Relaxed structures from a DFT study of a Si dangling bond (backed by two O and one Si) near the interface of SiO2 on Si(110)

They can include metastable forms and reference structures, such as a clean host or a free molecule. Learned potentials proposed many of the starting structures, and made any amorphous part.

A reaction's end (FH7O74Si152), relaxed in HSE06:
234
Lattice="10.8886 0 0 0 11.5491 0 -0.1241 0.8352 31.0585" pbc="T T T"
Si 1.503 0.32 0.641
Si 1.515 4.096 0.552
Si 7.919 2.167 0.657
Si 2.853 6.052 0.694
Si 7.948 6.088 0.656
Si 1.431 7.906 0.686
Si 2.72 9.872 0.733
Si 2.904 2.205 0.792
Si 8.053 9.935 0.818
Si 6.616 0.22 0.854
Si 6.665 4.139 0.872
Si 6.676 8.04 0.874
Si 0.021 4.122 2.445
Si 0.005 0.303 2.507
Si 9.498 2.206 2.453
Si 9.513 6.046 2.458
Si 10.873 7.965 2.558
Si 9.534 9.915 2.625
Si 4.064 6.046 2.708
Si 3.989 9.889 2.714
Si 5.339 0.255 2.783
Si 4.053 2.214 2.806
Si 5.395 4.128 2.802
Si 5.373 7.999 2.789
Si 1.289 0.288 4.513
Si 8.18 2.202 4.46
Si 1.282 4.134 4.477
Si 8.184 6.049 4.461
Si 1.292 7.971 4.533
Si 6.816 0.276 4.585
Si 2.629 2.213 4.624
Si 6.835 4.129 4.608
Si 2.646 6.051 4.562
Si 6.826 7.976 4.604
Si 2.628 9.903 4.592
Si 8.177 9.905 4.559
Si 9.497 2.203 6.42
Si 10.845 4.133 6.423
Si 9.494 6.058 6.425
Si 5.42 0.283 6.479
Si 10.85 0.281 6.455
Si 4.055 2.21 6.491
Si 5.427 4.13 6.49
Si 4.055 6.05 6.457
Si 5.421 7.976 6.491
Si 10.851 7.975 6.469
Si 4.053 9.905 6.472
Si 9.504 9.903 6.487
Si 8.132 2.206 8.346
Si 1.336 4.132 8.344
Si 1.344 0.28 8.369
Si 6.772 0.281 8.397
Si 2.698 2.208 8.399
Si 6.775 4.131 8.404
Si 2.702 6.053 8.379
Si 8.128 6.059 8.35
Si 1.345 7.978 8.379
Si 6.768 7.98 8.415
Si 2.704 9.904 8.4
Si 8.128 9.904 8.392
Si -0.025 0.278 10.287
Si 5.414 0.281 10.314
Si 4.056 2.207 10.315
Si 9.504 2.204 10.261
Si -0.031 4.136 10.261
Si 5.415 4.132 10.318
Si 4.06 6.058 10.302
Si 9.502 6.062 10.262
Si -0.018 7.981 10.301
Si 5.418 7.983 10.341
Si 4.058 9.904 10.33
Si 9.508 9.902 10.294
Si 2.676 2.206 12.214
Si 8.14 2.203 12.181
Si 1.332 4.142 12.183
Si 6.789 4.135 12.221
Si 2.698 6.062 12.213
Si 8.145 6.064 12.186
Si 1.338 7.985 12.235
Si 8.158 9.903 12.216
Si 1.332 11.821 12.216
Si 6.79 11.819 12.217
Si 6.786 7.992 12.263
Si 2.7 9.907 12.256
Si 4.072 2.192 14.098
Si 9.527 2.2 14.072
Si -0.026 4.134 14.097
Si 5.41 4.123 14.127
Si 4.084 6.08 14.116
Si 9.504 6.071 14.097
Si 9.502 9.898 14.145
Si -0.02 11.822 14.14
Si 5.418 11.831 14.127
Si -0.017 7.985 14.165
Si 5.421 8.003 14.197
Si 4.041 9.911 14.205
Si 1.464 4.113 15.917
Si 2.776 2.174 16.035
Si 8.216 2.208 15.998
Si 6.797 4.101 16.017
Si 2.715 6.075 16.01
Si 8.077 6.061 15.958
Si 8.076 9.917 16.019
Si 6.791 11.867 16.028
Si 1.303 7.98 16.128
Si 1.331 11.859 16.074
Si 6.707 7.996 16.182
Si 2.673 9.909 16.154
Si 0.181 4.189 17.813
Si 9.508 5.938 17.773
Si 9.637 2.337 17.895
Si 4.046 5.977 17.936
Si 10.65 7.984 17.945
Si 9.41 9.996 17.918
Si 4.131 2.192 17.97
Si 5.475 4.11 17.966
Si -0.036 11.839 18.006
Si 5.47 11.811 17.971
Si 4.001 10 18.134
Si 5.275 7.946 18.151
O 8.614 2.767 19.117
O 8.595 5.511 19.082
H 3.236 2.205 19.163
O 1.029 4.291 19.238
O 6.383 4.124 19.349
O 3.138 5.878 19.301
O 8.522 10.147 19.297
O 6.406 11.72 19.321
O 0.871 11.637 19.365
O 3.17 10.375 19.521
O 6.055 7.665 19.591
Si 7.964 4.144 19.677
Si 1.907 5.299 20.154
Si 0.344 7.944 20.186
Si 7.423 10.859 20.231
Si 1.788 10.699 20.316
O 1.015 6.55 20.638
O 1.131 9.264 20.637
F 9.812 8.004 20.898
Si 6.104 8.188 21.114
O 6.672 9.697 21.065
O 8.288 4.151 21.234
O 8.069 11.891 21.291
O 2.44 4.531 21.46
O 1.911 11.459 21.726
O 4.631 8.247 21.799
O 6.962 7.202 22.092
O 3.015 2.112 22.349
O 4.895 3.961 22.331
Si 3.301 3.69 22.51
Si 8.686 4.592 22.711
Si 7.662 0.824 22.778
O 6.57 2.006 22.756
O 9.155 6.15 22.826
Si 2.028 0.976 22.935
H -0.054 7.057 23.055
O 9.915 3.71 23.243
O 0.649 7.691 23.234
Si 6.035 3.401 23.348
Si 8.067 7.279 23.288
O 0.645 1.673 23.41
Si 4.446 8.364 23.403
O 8.395 8.864 23.451
O 6.974 11.154 23.547
O 8.973 1.276 23.577
O 7.31 4.378 23.551
H 1.256 7.22 23.813
O 3.245 9.344 23.777
Si 10.161 2.281 23.97
O 2.905 4.062 24.046
O 4.07 6.898 24.005
O 5.83 8.899 24.059
H 0.552 9.193 24.104
Si 7.222 9.719 24.201
O 2.648 11.809 24.247
O 0.81 9.964 24.65
O 5.306 3.257 24.795
O 7.813 6.847 24.849
Si 2.376 10.29 24.765
Si 3.874 3.8 25.328
Si 3.6 6.703 25.546
O 10.092 2.535 25.575
O 1.985 6.921 25.649
O 7.601 9.962 25.748
O 10.268 7.099 25.975
O 9.004 4.863 26.128
O 4.014 5.235 26.074
Si 8.776 6.462 26.097
H 6.655 0.728 26.293
O 3.237 2.7 26.304
O 2.883 10.076 26.298
O 4.331 7.855 26.387
Si 0.794 7.04 26.747
Si 9.444 3.439 26.751
Si 6.775 10.906 26.786
O 5.328 10.26 26.984
Si 4.064 9.297 27.076
O 8.092 7.031 27.441
O 8.133 2.79 27.453
O 1.375 1.307 27.603
Si 2.647 2.286 27.737
O 0.916 5.788 27.733
O 1.016 8.322 27.683
O 10.483 3.619 27.98
O 7.497 10.889 28.229
O 9.877 12.029 28.384
O 2.175 3.629 28.51
O 9.694 9.431 28.526
O 3.751 1.5 28.622
Si 0.8 4.469 28.624
O 3.853 8.911 28.638
O 7.367 4.952 28.739
Si 7.452 3.357 28.808
Si 7.388 6.548 28.803
Si 0.552 12.121 28.778
O 5.932 2.843 28.892
O 5.879 7.13 28.883
Si 0.368 9.186 28.865
O 1.123 10.616 28.946
Si 8.937 10.81 28.901
Si 4.74 7.998 29.643
Si 4.797 2.062 29.714
O 8.301 2.927 30.13
O 8.265 6.988 30.105
O 0.686 1.327 30.204
O 0.554 4.843 30.178
O 0.491 8.508 30.323
O 3.736 7.009 30.442
O 8.826 10.884 30.504
O 5.509 0.898 30.577
O 3.989 3.034 30.721
O 5.503 8.987 30.663
H 3.539 10.709 30.652
H 5.578 5.03 30.803

A reaction's end (FH7O74Si152), relaxed in HSE06:
234
Lattice="10.8886 0 0 0 11.5491 0 -0.1241 0.8352 31.0585" pbc="T T T"
Si 1.519 4.096 0.546
Si 1.504 0.314 0.641
Si 7.926 2.163 0.644
Si 2.863 6.047 0.693
Si 7.959 6.082 0.651
Si 1.436 7.899 0.691
Si 2.725 9.867 0.73
Si 6.62 0.217 0.846
Si 2.905 2.202 0.783
Si 8.057 9.931 0.827
Si 6.674 4.135 0.866
Si 6.688 8.033 0.882
Si 9.505 2.201 2.443
Si 0.029 4.117 2.442
Si 0.013 0.299 2.508
Si 9.522 6.04 2.456
Si -0.007 7.96 2.562
Si 9.544 9.911 2.628
Si 4.073 6.04 2.706
Si 3.998 9.883 2.709
Si 5.345 0.252 2.776
Si 4.057 2.21 2.797
Si 5.403 4.122 2.796
Si 5.382 7.992 2.793
Si 1.3 0.283 4.511
Si 8.189 2.196 4.452
Si 1.292 4.128 4.474
Si 8.194 6.043 4.459
Si 1.302 7.965 4.534
Si 6.825 0.271 4.578
Si 2.639 2.208 4.62
Si 6.844 4.122 4.602
Si 2.656 6.044 4.559
Si 6.836 7.97 4.606
Si 2.639 9.897 4.588
Si 8.185 9.9 4.56
Si 9.508 2.196 6.412
Si 10.855 4.127 6.42
Si 9.505 6.051 6.423
Si 5.432 0.277 6.474
Si 10.861 0.275 6.452
Si 4.067 2.204 6.485
Si 5.44 4.124 6.486
Si 4.067 6.044 6.453
Si 5.433 7.97 6.492
Si 10.861 7.969 6.471
Si 4.066 9.898 6.467
Si 9.515 9.898 6.487
Si 8.145 2.199 8.34
Si 1.349 4.125 8.34
Si 1.357 0.273 8.364
Si 6.785 0.274 8.391
Si 2.711 2.202 8.392
Si 6.789 4.125 8.399
Si 2.715 6.047 8.374
Si 8.143 6.053 8.351
Si 1.358 7.971 8.38
Si 6.782 7.973 8.415
Si 2.717 9.897 8.395
Si 8.142 9.897 8.393
Si 4.07 2.2 10.306
Si 9.519 2.197 10.254
Si -0.015 4.129 10.259
Si 5.429 4.127 10.311
Si 4.074 6.052 10.295
Si 9.518 6.057 10.264
Si -0.001 7.974 10.306
Si 5.433 7.976 10.342
Si 4.072 9.896 10.323
Si 9.524 9.893 10.296
Si -0.01 11.82 10.283
Si 5.427 11.822 10.307
Si 2.693 2.2 12.205
Si 8.151 2.195 12.169
Si 1.349 4.138 12.18
Si 6.807 4.132 12.211
Si 2.717 6.056 12.208
Si 8.163 6.059 12.188
Si 1.354 7.978 12.245
Si 8.173 9.892 12.218
Si 1.349 11.812 12.209
Si 6.807 11.807 12.205
Si 6.799 7.982 12.266
Si 2.718 9.898 12.251
Si 4.106 2.186 14.075
Si 9.546 2.196 14.053
Si -0.017 4.129 14.088
Si 5.435 4.12 14.118
Si 4.099 6.071 14.112
Si 9.515 6.068 14.108
Si -0.012 11.814 14.126
Si 5.444 11.819 14.118
Si 0.001 7.977 14.182
Si 5.442 7.991 14.207
Si 4.064 9.899 14.195
Si 9.515 9.885 14.151
Si 1.469 4.087 15.905
Si 2.798 2.167 15.995
Si 8.257 2.209 15.986
Si 6.827 4.097 16.006
Si 2.706 6.051 15.988
Si 8.096 6.067 15.98
Si 8.097 9.899 16.034
Si 1.365 11.854 16.035
Si 6.842 11.871 16.002
Si 2.679 9.902 16.129
Si 1.307 7.968 16.161
Si 6.714 7.99 16.209
Si 0.196 4.161 17.812
Si 9.533 5.899 17.794
Si 4.138 2.191 17.926
Si 9.672 2.288 17.895
Si 5.492 4.095 17.941
Si 4.037 5.948 17.901
Si 9.445 10.005 17.927
Si 5.505 11.84 17.915
Si 10.661 7.964 18.012
Si 0.025 11.812 17.968
Si 5.199 7.946 18.131
Si 4.039 10.044 18.07
H 3.248 2.191 19.123
O 8.629 2.623 19.132
O 8.677 5.324 19.077
O 6.404 4.041 19.318
O 1.007 4.296 19.257
O 3.131 5.844 19.268
O 8.62 10.363 19.309
O 0.904 11.579 19.346
O 6.385 11.759 19.301
O 3.302 10.528 19.482
F 8.223 7.789 19.647
Si 7.978 4.007 19.676
O 5.732 7.625 19.653
Si 1.924 5.279 20.159
Si 0.503 7.975 20.237
Si 7.414 10.919 20.21
H 8.879 8.005 20.322
Si 1.912 10.732 20.286
O 1.438 9.223 20.608
O 1.09 6.551 20.709
O 6.689 9.693 20.976
Si 6.034 8.22 21.11
O 8.237 4.027 21.249
O 10.041 8.237 21.17
O 8.01 11.925 21.323
O 2.466 4.489 21.442
O 1.932 11.475 21.712
H 10.043 8.997 21.759
O 4.601 8.378 21.864
O 6.879 7.235 22.112
O 3.039 2.102 22.388
O 4.902 3.962 22.365
Si 3.309 3.684 22.527
Si 8.661 4.553 22.694
Si 7.63 0.82 22.823
O 9.082 6.118 22.751
Si 2.026 0.977 22.937
O 6.514 1.972 22.852
O 9.908 3.7 23.237
Si 8.029 7.238 23.266
O 0.629 1.658 23.391
Si 6.02 3.397 23.401
Si 4.434 8.383 23.463
O 8.389 8.83 23.45
O 8.957 1.269 23.601
O 7.313 4.346 23.582
O 6.981 11.115 23.568
O 3.203 9.319 23.867
Si 10.153 2.277 23.967
O 4.077 6.895 24.018
O 2.887 4.067 24.052
O 5.819 8.898 24.137
Si 7.225 9.687 24.232
O 2.608 11.793 24.258
O 0.758 10.062 24.669
O 5.286 3.292 24.847
O 7.805 6.822 24.837
Si 2.351 10.298 24.822
H 0.335 9.24 24.917
Si 3.837 3.815 25.348
Si 3.553 6.712 25.542
O 10.103 2.534 25.573
O 1.948 6.957 25.635
O 7.636 9.939 25.771
O 10.254 7.163 25.941
O 9.059 4.88 26.137
O 3.943 5.247 26.1
Si 8.78 6.469 26.083
O 3.202 2.696 26.305
H 6.679 12.255 26.294
O 4.289 7.854 26.398
O 2.845 10.083 26.355
Si 9.453 3.437 26.749
Si 0.773 7.027 26.737
Si 6.781 10.884 26.792
O 5.323 10.251 26.95
Si 4.054 9.295 27.091
O 8.123 2.802 27.428
O 8.098 7.031 27.43
O 1.364 1.294 27.613
Si 2.631 2.279 27.744
O 0.861 5.756 27.695
O 0.992 8.3 27.693
O 10.472 3.583 28
O 7.479 10.865 28.247
O 9.862 12.013 28.382
O 2.162 3.624 28.518
O 9.68 9.415 28.532
O 3.744 1.496 28.62
Si 0.783 4.456 28.624
O 7.361 4.954 28.727
O 3.866 8.926 28.656
Si 7.445 3.359 28.792
Si 7.393 6.55 28.795
Si 0.536 12.108 28.784
O 5.927 2.841 28.875
O 5.888 7.141 28.877
Si 0.353 9.17 28.878
O 1.106 10.6 28.949
Si 8.925 10.796 28.91
Si 4.798 2.06 29.706
Si 4.751 7.999 29.651
O 8.296 2.924 30.111
O 8.273 6.983 30.097
O 0.67 1.312 30.21
O 0.552 4.858 30.172
O 0.484 8.495 30.334
O 3.746 7.005 30.44
O 8.83 10.875 30.512
O 5.516 0.897 30.566
H 3.541 10.705 30.645
O 3.992 3.032 30.714
O 5.514 8.983 30.673
H 5.586 5.029 30.797
